ordered In0.5Al0.5P0.5Sb0.5 (Pmm2), +2% (001) biaxial strain by revPBE+D3(BJ) => volume 27.0 Å³ per atom